How well do first-principles methods describe Sc4Rh7Ge6 (Im-3m)?

Density. Calculations give 8.12 g/cm³ with DFT (PBE) and 8.28 g/cm³ with r2SCAN meta-GGA. Experiment gives 8.269 g/cm³ (U4Re7Si6 type, 293 K).

Lattice constant a. Calculations give 8.122 Å with r2SCAN meta-GGA. In the lab it is 8.126 Å (U4Re7Si6 type).